Simulation summary

According to r²SCAN+rVV10, a free-standing (101) film of 16 cation layers cut from polar orthorhombic (Pca21) HfO2 (polar axis c, bare, faces named by its polarization as cut) (remark: not checked against measurements; the film left that phase as it relaxed, and what it became depends on the search; the phase may yet survive in DFT; a lower form may have been missed) has an ECoN in cation layer 13 (numbered from the positive face of the polarization) of 6.8, an ECoN in cation layer 14 (numbered from the positive face of the polarization) of 6.9, an ECoN in cation layer 15 (numbered from the positive face of the polarization) of 6.7 and an ECoN in cation layer 16 (numbered from the positive face of the polarization) of 5.3.